YCd4O(BO3)3 [Cm]
functional: HSEsol
calculated least direct gap: 3.93 eV

cubic double perovskite Ba2O6TaYb
functional: hybrid DFT (HSE06)
calculated least direct gap: 4.99 eV